Calculated properties

When Fe9Se7S (space group F-43m) is calculated with SOGGA (remark: doubtful: it includes the strain energy of another functional's geometry), the energy of mixing from Fe9Se8 and Fe9S8 in the Fm-3m structure is 10.97 meV/atom.